orthorhombic antipolar HfO₂ (space group No. 61, Pbca) containing barium on 6.25% of its cation sites and charge-balancing oxygen vacancies on 3.12% of its O sites, -2% biaxial strain relative to the polar phase's (111) plane, lowest-energy orientation for this phase, one Hf₃₀Ba₂O₆₂ SQS cell / HSE06 on r2SCAN+rVV10 geometries (remark: not checked against measurements) / calculated energy gap (counting any defect levels) 5.74 eV
orthorhombic antipolar HfO₂ (space group No. 61, Pbca) containing lanthanum on 12.5% of its cation sites and charge-balancing oxygen vacancies on 3.12% of its O sites, +2% biaxial strain relative to the polar phase's (111) plane, lowest-energy orientation for this phase, one Hf₂₈La₄O₆₂ SQS cell / r2SCAN (remark: not checked against measurements) / calculated energy gap (counting any defect levels) 4.39 eV